Simulation summary

thortveitite (scandium disilicate) in C2/m, Hf substitutional on Sc, 1 in every 6 substituted | PBEsol (remark: doubtful) | total magnetization of the cell 0.410 μ_B | largest on-site spin moment 0.094 μ_B
CGe3 in P3m1 | revPBE+D3(BJ) | N(E) within ~0.2 eV of E_F 0.190 states/eV per atom